* MgScRhZn (space group #216): PBEsol density of electronic states g(E) within roughly 0.4 eV on either side of the Fermi level 0.613 states/eV per atom
* PtPdAgGa (space group #99), neutral platinum-on-palladium antisite defect, 32-atom simulation cell: optB88-vdW density of electronic states g(E) within roughly 0.4 eV on either side of the Fermi level 0.262 states/eV per atom
* Ti4Cu3O12 (space group #204), neutral oxygen interstitial, 38-atom simulation cell: HISS density of electronic states g(E) within roughly 0.4 eV on either side of the Fermi level 0.277 states/eV per atom
* CaCu6Sb4 (space group #143), neutral antimony interstitial, 33-atom simulation cell: HSEsol density of electronic states g(E) within roughly 0.4 eV on either side of the Fermi level 0.303 states/eV per atom
* Sc5C (space group #166), oxygen at the carbon position, 1 of 4 replaced: HISS density of electronic states g(E) within roughly 0.4 eV on either side of the Fermi level 0.882 states/eV per atom
* 211 MAX phase Nb2AlC, sulfur at the carbon position, 1 of 8 replaced: PBEsol density of electronic states g(E) within roughly 0.4 eV on either side of the Fermi level 0.401 states/eV per atom
* AuAg3 (space group #12), neutral gold vacancy, 36-atom simulation cell: r2SCAN density of electronic states g(E) within roughly 0.4 eV on either side of the Fermi level 0.258 states/eV per atom
* YNi3Cu9 (space group #2), cobalt at the nickel position (next to 8 Cu and 2 Ni), 1 of 6 replaced: r2SCAN density of electronic states g(E) within roughly 0.4 eV on either side of the Fermi level 0.485 states/eV per atom, spin polarisation in the vicinity of the Fermi level -11.23 %, cell spin magnetic moment 2.044 Bohr magnetons, largest local spin magnetic moment μ_spin 1.722 Bohr magnetons
* Zr4NiSi4 (space group #12), neutral silicon vacancy (10-fold site), 27-atom simulation cell: HSE06 (remark: doubtful: the average over energy may be far from the value at the Fermi level itself, and can even change the other way) density of electronic states g(E) within roughly 0.4 eV on either side of the Fermi level 0.399 states/eV per atom
* CoPd3Zr2Si4 (space group #21): PBEsol density of electronic states g(E) within roughly 0.4 eV on either side of the Fermi level 0.541 states/eV per atom, spin polarisation in the vicinity of the Fermi level 2.40 %, Hill-averaged shear modulus G_H 74.67 GPa, modulus of elasticity (Hill average) 196.6 GPa, frequency of the highest optical mode at Γ in the computed cell 524.5 cm⁻¹, largest local spin magnetic moment μ_spin 0.642 Bohr magnetons
* Ba2Pd4AuSn3 (space group #115), silicon at the tin position (5-fold site), dopant: Si, 16.7%: optB86b-vdW density of electronic states g(E) within roughly 0.4 eV on either side of the Fermi level 0.523 states/eV per atom
* Ba3FeTa2O9 (space group #164): AM05 density of electronic states g(E) within roughly 0.4 eV on either side of the Fermi level 0.200 states/eV per atom, spin polarisation in the vicinity of the Fermi level -99.97 %, largest local spin magnetic moment μ_spin 3.624 Bohr magnetons
* Hf3Rh4Ni (space group #123): r2SCAN-L density of electronic states g(E) within roughly 0.4 eV on either side of the Fermi level 0.652 states/eV per atom
* Hf2CSi (space group #194): PBEsol density of electronic states g(E) within roughly 0.4 eV on either side of the Fermi level 0.338 states/eV per atom
* MoCu3Se4 (space group P-43m), neutral Se-on-Mo antisite, 32-atom cell: r2SCAN+D3(BJ) density of electronic states g(E) within roughly 0.4 eV on either side of the Fermi level 0.626 states/eV per atom
* V2Pd9Ni (space group #123), platinum at the palladium position (site 2 of 4), 1 of 36 replaced: PBEsol density of electronic states g(E) within roughly 0.4 eV on either side of the Fermi level 1.245 states/eV per atom, spin polarisation in the vicinity of the Fermi level 12.12 %, cell spin magnetic moment 0.285 Bohr magnetons, largest local spin magnetic moment μ_spin 0.203 Bohr magnetons
* rock-salt NbC, nitrogen at the carbon position, dopant: N, 12.5%: rev-vdW-DF2 density of electronic states g(E) within roughly 0.4 eV on either side of the Fermi level 0.320 states/eV per atom
* MnPd14Ag (space group #123), neutral palladium vacancy (site 1 of 5), 32-atom simulation cell: PBEsol density of electronic states g(E) within roughly 0.4 eV on either side of the Fermi level 1.334 states/eV per atom, spin polarisation in the vicinity of the Fermi level 5.05 %, cell spin magnetic moment 10.52 Bohr magnetons, largest local spin magnetic moment μ_spin 3.964 Bohr magnetons
* Ag4CuIn3 (space group #156): HSE06 density of electronic states g(E) within roughly 0.4 eV on either side of the Fermi level 0.249 states/eV per atom
* Ti2Sn2SSe7 (space group #156), neutral selenium vacancy (site 3 of 7), 36-atom simulation cell: rVV10 density of electronic states g(E) within roughly 0.4 eV on either side of the Fermi level 0.393 states/eV per atom
* AuAg2In (space group #123), lead at the indium position, 1 of 8 replaced: PBEsol density of electronic states g(E) within roughly 0.4 eV on either side of the Fermi level 0.308 states/eV per atom
* Zr2TiMoC4 (space group #160), neutral carbon interstitial, 32-atom simulation cell: r2SCAN density of electronic states g(E) within roughly 0.4 eV on either side of the Fermi level 0.235 states/eV per atom
* YAuSi (space group Pnma): WC density of electronic states g(E) within roughly 0.4 eV on either side of the Fermi level 0.413 states/eV per atom
* Hf2TaS4Te2 (space group #156), selenium at the tellurium position (next to 3 Ta), 1 of 8 replaced: r2SCAN+D3(BJ) density of electronic states g(E) within roughly 0.4 eV on either side of the Fermi level 0.335 states/eV per atom